First-principles data

At the r²SCAN level, the (10-10) surface of NiAs-type PtSn [P63/mmc] (10.7 Å film) shows a mean nearest-neighbour (NN) spacing of 2.710 Å, a slab thickness between the outermost nuclei of 9.328 Å and a smallest interatomic separation of 2.688 Å.
At the GGA-PBE level, N_O in cubic double perovskite OsCaBa2O6 (N doping level: 8.33%) shows a density of states N(E) averaged over approximately E_F ± 0.4 eV of 0.303 states/eV per atom, a spin polarisation of the electronic states near the Fermi level of 47.54 %, a net spin magnetic moment per cell of 2.803 Bohr magnetons and a largest local spin magnetic moment μ_spin of 1.286 Bohr magnetons.